hybrid DFT (HSE06) gives β-CaB<sub>4</sub>O<sub>7</sub> a magnetic moment of 0.00 μB/atom.

vdW-DF3-opt2 predicts that PbTe<sub>2</sub> (P-3m1, trigonal) has a magnetic moment of 0.00 μB/atom.

r2SCAN+U gives Ca16Cr15O42(SO6) (P-1) (remark: the magnetic order is undecided) a magnetic moment of 0.10 μB/atom.

DFT (PBEsol) predicts that Ni<sub>5</sub>SbTe<sub>2</sub> (I4/mmm, tetragonal) has a magnetic moment of 0.00 μB/atom.

DFT (r2SCAN) gives AgYBaSe<sub>3</sub> (Cmcm, orthorhombic) a magnetic moment of 0.00 μB/atom.

r2SCAN+rVV10 gives HfLaTlO<sub>4</sub> (P4/nmm, tetragonal) a magnetic moment of 0.00 μB/atom.

DFT (r2SCAN) predicts that Cu<sub>3</sub>Co (R-3m, rhombohedral) (remark: the magnetic order is undecided) has a magnetic moment of 0.00 μB/atom.

r2SCAN+rVV10 gives pyrite-type RuS<sub>2</sub> (Pa-3, cubic) a magnetic moment of 0.00 μB/atom.

r2SCAN+rVV10 predicts that CuYBaS<sub>3</sub> (Cmcm, orthorhombic) has a magnetic moment of 0.00 μB/atom.

DFT (r2SCAN) predicts that Fe3Ni (Fm-3m) has a magnetic moment of 2.35 μB/atom.

DFT (r2SCAN) gives Hf2Co3Si4 (Pbcn) a magnetic moment of 0.00 μB/atom.

r2SCANh predicts that Rh<sub>7</sub>BiAg<sub>8</sub>S<sub>16</sub> (Cm, monoclinic) has a magnetic moment of 0.00 μB/atom.